First-principles data

At the HSE06@PBE level, Ga5AlP6 [P3m1] shows a calculated bandgap of 2.2 eV.